* HfZrCN in Pmn21, (100) surface, 9.7 Å film: r²SCAN+D3(BJ) (remark: doubtful: it includes the strain energy of another functional's geometry) E_surf 3.23 J m-2
* MgSiO₃, thin film exposing the (100) face, about 10 Å thick (on the ordered crystal's own axes): PBE ionisation energy 6.50 eV
* MnCoSi in Pnma, (010) surface, 3.5 Å film: LDA E_vac − EF 4.81 eV
* ordered Mg₀.₅Zn₀.₅Se in R3̄m, No. 166: r2SCAN unit-cell parameter a 3.816 Å, lattice parameter c 18.68 Å
* SnTiSrBaO₆ in I4̄, No. 82: PBEsol highest Γ-point phonon frequency of the simulation cell 772.8 1/cm
* (112̄0) ordered Hf₀.₂₅Zr₀.₇₅N surface in P6̄m2, No. 187, 4.7 Å film: vdW-DF calculated energy gap 0.00 eV
* (0001) Mg₂CaSb₂ surface in P3̄m1, No. 164, 7.5 Å film: PBEsol average nearest-neighbor distance 2.856 Å, film thickness measured between the outermost atomic centers 5.008 Å, shortest interatomic distance d_min 2.750 Å
* (1 0 0) MoGe₂ surface in Pnma, No. 62, 12.6 Å film: PBE E_vac − EF 4.79 eV
* (1 0 0) ordered ZnS₀.₆Se₀.₄ surface in C2, No. 5, 17.3 Å film: PET-OMat-S (machine-learned potential) E_surf 0.72 J m-2
* strontiofluorite (SrF₂), (1 1 1) surface, 6.7 Å film: PBEsol+D3(BJ) ionisation energy 7.36 eV [expt.: SrF2 (Fm-3m): ionisation energy 10.96 eV (printed as work function, Fermi energy plus half the gap)]
* (0 0 1) KSbSe₂ surface in P2/c, No. 13, 18.8 Å film: SCAN (remark: doubtful: it includes the strain energy of another functional's geometry) E_surf 0.16 J m-2
* ordered Hf₀.₇₅Zr₀.₂₅O₂ in Pmm2, No. 25, neutral hydrogen interstitial, 24-atom cell, from the pure elements: LDA (remark: doubtful: it includes the strain energy of another functional's geometry) E_f 2.41 eV